Simulation summary

[PET-OMat-S (machine-learned potential)] Y3Zn2Ga in P4/mmm, tetragonal: Hill shear modulus = 30.74 GPa, VRH-averaged elastic modulus E = 78.42 GPa, second-order elastic constant C11 = 79.85 GPa, second-order elastic constant C12 = 46.01 GPa, second-order elastic constant C13 = 47.97 GPa, second-order elastic constant C33 = 80.09 GPa
[MACE-MPA-0 (machine-learned potential)] HfCr5Ga2 in P-4m2, tetragonal: Hill shear modulus = 89.08 GPa, VRH-averaged elastic modulus E = 225.1 GPa, second-order elastic constant C11 = 315.4 GPa, second-order elastic constant C12 = 60.05 GPa, second-order elastic constant C13 = 100.7 GPa, second-order elastic constant C33 = 273.6 GPa
[MACE-MPA-0 (machine-learned potential)] PtPdCuSn in I-4m2, tetragonal: Hill shear modulus = 38.90 GPa, VRH-averaged elastic modulus E = 107.1 GPa, second-order elastic constant C11 = 183.0 GPa, second-order elastic constant C12 = 110.3 GPa, second-order elastic constant C13 = 132.9 GPa, second-order elastic constant C33 = 181.6 GPa
[PET-OMat-S (machine-learned potential)] NbV3Se10 in P1, triclinic: Hill shear modulus = 24.40 GPa, VRH-averaged elastic modulus E = 63.64 GPa, maximum zone-centre phonon frequency ω_max of the modelled cell = 275.7 1/cm, enthalpy of mixing ΔH_mix from the C2/c end members Nb2Se5 and V2Se5 = 11.95 meV/atom, Poisson's ratio (Voigt–Reuss–Hill average) = 0.304, longitudinal sound velocity v_l (polycrystalline) = 3.965 km s⁻¹
[GFN1-xTB (tight binding)] Ga3AlAs3Sb in Amm2: Hill shear modulus = 25.74 GPa, VRH-averaged elastic modulus E = 67.26 GPa, Poisson's ratio (Voigt–Reuss–Hill average) = 0.306, estimated Vickers hardness (empirical correlation) = 3.887 GPa, longitudinal sound velocity v_l (polycrystalline) = 4.333 km s⁻¹, transverse elastic wave velocity in the polycrystal = 2.290 km s⁻¹
[SevenNet-l3i5 (machine-learned potential)] CoIrGe2 in Pmc2_1, orthorhombic: Hill shear modulus = 47.45 GPa, VRH-averaged elastic modulus E = 128.9 GPa, Poisson's ratio (Voigt–Reuss–Hill average) = 0.359, longitudinal sound velocity v_l (polycrystalline) = 4.355 km s⁻¹, transverse elastic wave velocity in the polycrystal = 2.043 km s⁻¹, Debye temperature Θ_D from the average sound velocity = 280.9 K
[PET-OMat-S+D3(BJ) (machine-learned potential)] ordered BeHg0.5Zn0.5S2 in P3m1, trigonal: Hill shear modulus = 32.83 GPa, VRH-averaged elastic modulus E = 86.23 GPa, second-order elastic constant C11 = 114.1 GPa, second-order elastic constant C12 = 50.23 GPa, second-order elastic constant C13 = 46.98 GPa, second-order elastic constant C33 = 190.8 GPa
[MACE-MPA-0 (machine-learned potential)] ZnTaF6 in P312, trigonal: Hill shear modulus = 9.07 GPa, VRH-averaged elastic modulus E = 23.59 GPa, second-order elastic constant C11 = 34.15 GPa, second-order elastic constant C12 = 9.49 GPa, second-order elastic constant C13 = 9.11 GPa, second-order elastic constant C33 = 56.89 GPa
[MACE-MPA-0 (machine-learned potential)] Lu2Sc4TaO12 in P1, triclinic: Hill shear modulus = 69.38 GPa, VRH-averaged elastic modulus E = 181.3 GPa, maximum zone-centre phonon frequency ω_max of the modelled cell = 738.1 1/cm, enthalpy of mixing ΔH_mix from the R-3 end members Sc6TaO12 and Lu6TaO12 = -0.615 meV/atom, Poisson's ratio (Voigt–Reuss–Hill average) = 0.306, longitudinal sound velocity v_l (polycrystalline) = 6.197 km s⁻¹
[PET-OMat-S (machine-learned potential)] BaGaAlS4 in P4/nbm, tetragonal: Hill shear modulus = 16.64 GPa, VRH-averaged elastic modulus E = 42.23 GPa, second-order elastic constant C11 = 51.44 GPa, second-order elastic constant C12 = 16.86 GPa, second-order elastic constant C13 = 13.95 GPa, second-order elastic constant C33 = 87.92 GPa
[DFT (PBEsol)] Ga7AlAs7Bi in R3m: Hill shear modulus = 34.21 GPa, VRH-averaged elastic modulus E = 87.12 GPa, second-order elastic constant C11 = 114.6 GPa, second-order elastic constant C12 = 42.44 GPa, second-order elastic constant C13 = 35.47 GPa, second-order elastic constant C33 = 120.8 GPa
[SevenNet-0 (machine-learned potential)] Sr2HfZrO6 in Pm: Hill shear modulus = 23.80 GPa, VRH-averaged elastic modulus E = 59.11 GPa, Poisson's ratio (Voigt–Reuss–Hill average) = 0.242, longitudinal sound velocity v_l (polycrystalline) = 3.853 km s⁻¹, transverse elastic wave velocity in the polycrystal = 2.248 km s⁻¹, Debye temperature Θ_D from the average sound velocity = 277.8 K
[DFT (PBEsol)] Ni2AuZn in Cmmm, orthorhombic: Hill shear modulus = 58.94 GPa, VRH-averaged elastic modulus E = 159.9 GPa, direction-averaged ω_p = 4.871 eV, directionally averaged resistivity–mean free path product = 10.64 10⁻¹⁶ Ω m², Poisson's ratio (Voigt–Reuss–Hill average) = 0.356, longitudinal sound velocity v_l (polycrystalline) = 4.616 km s⁻¹
[SevenNet-0 (machine-learned potential)] Sr2CaZn3 in P4/mmm: Hill shear modulus = 13.29 GPa, VRH-averaged elastic modulus E = 33.97 GPa, second-order elastic constant C11 = 42.31 GPa, second-order elastic constant C12 = 14.46 GPa, second-order elastic constant C13 = 18.10 GPa, second-order elastic constant C33 = 43.71 GPa
[PET-MAD-S 1.6 (machine-learned potential)] La3LuSe4F4 in Imm2: Hill shear modulus = 15.76 GPa, VRH-averaged elastic modulus E = 42.24 GPa, maximum zone-centre phonon frequency ω_max of the modelled cell = 423.0 1/cm, enthalpy of mixing ΔH_mix from the Cmcm end members LuSeF and LaSeF = 25.79 meV/atom, Poisson's ratio (Voigt–Reuss–Hill average) = 0.340, longitudinal sound velocity v_l (polycrystalline) = 3.464 km s⁻¹
[PET-OMat-S (machine-learned potential)] LaCuAl in Imm2: Hill shear modulus = 17.26 GPa, VRH-averaged elastic modulus E = 45.97 GPa, maximum zone-centre phonon frequency ω_max of the modelled cell = 260.2 1/cm, Poisson's ratio (Voigt–Reuss–Hill average) = 0.332, longitudinal sound velocity v_l (polycrystalline) = 3.433 km s⁻¹, transverse elastic wave velocity in the polycrystal = 1.723 km s⁻¹
[PET-OMat-S (machine-learned potential)] Ru2CuAl3 in P4/mmm: Hill shear modulus = 92.85 GPa, VRH-averaged elastic modulus E = 233.6 GPa, second-order elastic constant C11 = 267.3 GPa, second-order elastic constant C12 = 121.5 GPa, second-order elastic constant C13 = 96.34 GPa, second-order elastic constant C33 = 284.6 GPa
[PET-MAD-S 1.6 (machine-learned potential)] BaTaNbF6 in P312, trigonal: Hill shear modulus = 28.62 GPa, VRH-averaged elastic modulus E = 75.79 GPa, maximum zone-centre phonon frequency ω_max of the modelled cell = 507.8 1/cm, enthalpy of mixing ΔH_mix from the P-31m end members BaTa2F6 and BaNb2F6 = -0.202 meV/atom, Poisson's ratio (Voigt–Reuss–Hill average) = 0.324, longitudinal sound velocity v_l (polycrystalline) = 4.135 km s⁻¹
[DFT (PBEsol)] Mg2SiTeSe3 in Cm, monoclinic: Hill shear modulus = 10.24 GPa, VRH-averaged elastic modulus E = 27.29 GPa, maximum zone-centre phonon frequency ω_max of the modelled cell = 421.3 1/cm, enthalpy of mixing ΔH_mix from the I-42m end members Mg2SiSe4 and Mg2SiTe4 = 6.365 meV/atom, Poisson's ratio (Voigt–Reuss–Hill average) = 0.332, longitudinal sound velocity v_l (polycrystalline) = 3.310 km s⁻¹
[MACE-MPA-0 (machine-learned potential)] CsKTe in P42/mmc: Hill shear modulus = 2.62 GPa, VRH-averaged elastic modulus E = 7.33 GPa, second-order elastic constant C11 = 16.53 GPa, second-order elastic constant C12 = 10.76 GPa, second-order elastic constant C13 = 8.16 GPa, second-order elastic constant C33 = 19.71 GPa
[PET-OMAD-S (machine-learned potential)] Ag4Al in Immm, orthorhombic: Hill shear modulus = 28.27 GPa, VRH-averaged elastic modulus E = 78.16 GPa, Poisson's ratio (Voigt–Reuss–Hill average) = 0.382, longitudinal sound velocity v_l (polycrystalline) = 3.988 km s⁻¹, transverse elastic wave velocity in the polycrystal = 1.742 km s⁻¹, Debye temperature Θ_D from the average sound velocity = 230.8 K
[DFT (PBEsol)] HgZnSe2 in P-4m2: Hill shear modulus = 19.94 GPa, VRH-averaged elastic modulus E = 53.64 GPa, second-order elastic constant C11 = 88.77 GPa, second-order elastic constant C12 = 33.06 GPa, second-order elastic constant C13 = 50.14 GPa, second-order elastic constant C33 = 75.67 GPa
[DFT (PBEsol)] Cd5HgSe3Te3 in P3m1, trigonal: Hill shear modulus = 13.59 GPa, VRH-averaged elastic modulus E = 37.07 GPa, second-order elastic constant C11 = 64.44 GPa, second-order elastic constant C12 = 38.81 GPa, second-order elastic constant C13 = 31.78 GPa, second-order elastic constant C33 = 74.77 GPa
[MACE-MPA-0 (machine-learned potential)] Ag2SnSb in R3m, rhombohedral: Hill shear modulus = 5.42 GPa, VRH-averaged elastic modulus E = 15.67 GPa, second-order elastic constant C11 = 55.36 GPa, second-order elastic constant C12 = 46.74 GPa, second-order elastic constant C13 = 43.38 GPa, second-order elastic constant C33 = 65.68 GPa